First-principles data

- PtNi$_3$Si$_4$ (space group P4mm, #99): SCAN N(E) within ~0.4 eV of E$_F$ 0.269 states/eV per atom
- Pb3Cd2Te5 (space group C2/m), (100) surface, 6.4 Å film: r2SCAN meta-GGA VBM depth below vacuum 4.80 eV
- Ge$_3$C (space group P-6m2, #187): PET-OMat-S (machine-learned potential) E$_{form}$ 0.56 eV/atom
- (001)-oriented α-Cr surface, 12.7 Å thick layer: r2SCAN meta-GGA (remark: doubtful: it includes the strain energy of another functional's geometry) surface energy σ 1.15 J m-2; vs experiment: Cr (bcc, Im-3m): mean surface energy = 2.32 J/m² (best value, extrapolated to 0 K)